When orthorhombic PC<sub>2</sub>N in P222<sub>1</sub> is calculated with GGA-PBEsol, the formation energy is 0.81 eV atom⁻¹.
We ran PBE+U on orthorhombic NaAgFe<sub>2</sub>O<sub>3</sub> in P2<sub>1</sub>2<sub>1</sub>2<sub>1</sub> and found that its formation energy is -1.20 eV atom⁻¹.
We ran SevenNet-0+D3(BJ) (machine-learned potential) on monoclinic Li<sub>6</sub>LaYP<sub>4</sub> in P2/m and found that its bulk modulus B<sub>0</sub> is 66 GPa.
When Sc2In3GaN6 in P4mm (-2.4% uniaxial strain along [001]) is calculated with PET-OMAD-S (machine-learned potential), the mean atomic volume is 11.6 Å³/atom.
We ran GGA-PBE on cubic AgAs<sub>2</sub> in Pa-3 and found that its density of states within about 0.4 eV of the Fermi energy is 0.472 states/eV per atom and its total energy with respect to the Pnnm structure is 43.30 meV/atom.
We ran GGA-PBE on orthorhombic NiCoB<sub>2</sub> in Pmn2<sub>1</sub> and found that its calculated E<sub>gap</sub> is 0.00 eV.
We ran GGA-PBEsol on tetragonal Ti<sub>2</sub>TaNbRu<sub>4</sub> in P4/mmm and found that its G<sub>Hill</sub> is 76.11 GPa, its Hill Young's modulus E<sub>H</sub> is 207.3 GPa, its c<sub>11</sub> is 360.6 GPa, its c<sub>12</sub> is 177.4 GPa, its c<sub>13</sub> is 211.0 GPa and its c<sub>33</sub> is 325.9 GPa.
When Nb2VN3 in P-3m1 (at 1.5 GPa) is calculated with WC, the density of states within about 0.2 eV of the Fermi energy is 0.597 states/eV per atom.